Calculations on BaHgSi (P6<sub>3</sub>/mmc, No. 194) with r²SCAN, from the Fermi surface yield a mean plasma frequency of 1.83 eV.

With r²SCAN, from the Fermi surface, we obtain for Ta<sub>6</sub>NbAl (Pmn2<sub>1</sub>, No. 31) a mean plasma frequency of 2.60 eV.

Calculations on BiPdTe (P3m1, No. 156) with r²SCAN+rVV10, from the Fermi surface yield a mean plasma frequency of 5.79 eV.

Calculations on LiNiGa<sub>2</sub> (Fm-3m, No. 225) with PBE, from the Fermi surface yield a mean plasma frequency of 6.95 eV.

With r²SCAN, from the Fermi surface, we obtain for Ru2VGa (Cmcm) a mean plasma frequency of 1.11 eV.

Calculations on Ni<sub>3</sub>GaTe<sub>2</sub> (P6<sub>3</sub>/mmc, No. 194) with r²SCAN+rVV10, from the Fermi surface yield a mean plasma frequency of 4.02 eV.

With r²SCAN, from the Fermi surface, we obtain for Y3Ni2Ru4Sn5 (Immm) a mean plasma frequency of 2.58 eV.

Calculations on La<sub>3</sub>Ir<sub>2</sub>C<sub>2</sub>Sb (Pmmm, No. 47) with r²SCAN+rVV10, from the Fermi surface yield a mean plasma frequency of 4.82 eV.

With r²SCAN, from the Fermi surface, we obtain for LaRu<sub>2</sub>Si<sub>2</sub> (I4/mmm, No. 139) a mean plasma frequency of 4.19 eV.

Calculations on La2Ni2I (P-6m2) with r²SCAN+rVV10, from the Fermi surface yield a mean plasma frequency of 2.43 eV.

Calculations on NbV<sub>2</sub> (P6<sub>3</sub>/mmc, No. 194) with r²SCAN, from the Fermi surface yield a mean plasma frequency of 2.42 eV.

Calculations on Sr2Ca3Ga5Si5 (P-6m2) with r²SCAN+rVV10, from the Fermi surface yield a mean plasma frequency of 3.45 eV.